DFT results

When interstitial B paired with interstitial N in copper (space group #225) (108-site supercell, B–N distance 1.44 Å, 2 shared host neighbors, B coordinated by 6 Cu and N by 6 Cu) is calculated with r²SCAN, the relaxation volume change ΔV_rel on pairing is 0.5 Å³, the maximum host-atom displacement is 0.58 Å, the net Bader charge of boron is 0.55 e, the d_min(B-Cu) is 2.00 Å, the net Bader charge of nitrogen is -1.65 e and the d_min(N-Cu) is 1.95 Å.